First-principles data

| Compound | Space group | Theory | Electron effective mass m* [mₑ] |
|---|---|---|---|
| Sr2FePaO6 | Fm-3m | r2SCAN+U | 5.50 |